Calculated properties

ordered YSc0.5Al0.5N2 (P4mm); r²SCAN (remark: without LO-TO splitting); highest-frequency Γ mode without LO–TO splitting: 817 cm⁻¹
Sc4IrCuZn2 (R-3m); GGA-PBEsol; formation energy: -0.5 eV atom⁻¹
Li3ScGa2S6, two-dimensional crystal; HSE; calculated direct gap Eg,dir: 3.741 eV
Ba2LaTaO6 (R-3), -1.5% uniaxial strain parallel to [0001]; HSE06@PBE; calculated direct gap Eg,dir: 5.470 eV